First-principles data

With GGA-PBEsol, we obtain for intermetallic HfNiAg (I4mm) (remark: without LO-TO splitting) a highest zone-center phonon of 192 cm-1.